Formula, Space group, Case, Functional, Maximum local magnetic moment (PBEsol+U+V) [Bohr magnetons]
Cs2MnCl5, "P4/mmm, No. 123", element: Mn, PBEsol+U+V (U and V by linear response), 3.95